compound, symmetry, case, theory, remark, result
AlIr, Pm-3m, "Cl at a vacancy trap on the Ir sublattice, Cl coordinated by 8 Al and 1 Ir, vacancy formation energy included, Cl referenced to Cl2 gas and removed Ir to elemental Ir", r2SCAN+rVV10 on rescaled r2SCAN geometries, "not checked against measurements; the real crystal is probably full of vacancies, unlike this ideal one", solution energy (without zero-point energy) 4.40 eV; solution energy (with zero-point energy from r2SCAN) 4.42 eV
an extra Rb atom in fluorosilicate glass (SiOF) with 7% F, -, "charge +1, Fermi level at mid-gap, mean over cells' lowest sites", PBEsol on r2SCAN geometries, not checked against measurements; the glass is a bond-switching model, solution energy (against bulk Rb) -2.39 eV; solution energy (against a free Rb atom) -3.22 eV